Calculated properties

According to r2SCAN, GeTcO$_3$ in #148 has a ΔH$_f$ of -1.5 eV/atom.
At the r2SCAN level, FeSr$_2$H$_6$ in #225 shows a ΔH$_f$ of -0.6 eV/atom.